Task: estimate the DFT (r2SCAN) result for K2 O8 Pb1 Zr3 in R3m.
Answer: calculated minimum direct band gap 4.17 eV and bandgap calculated with spin–orbit coupling (SOC) 3.84 eV

Task: estimate the DFT (r2SCAN) result for B2 Rh5 Sn1 Y2 in P4/mbm.
Answer: N(EF) including spin-orbit coupling 0.20 per eV per atom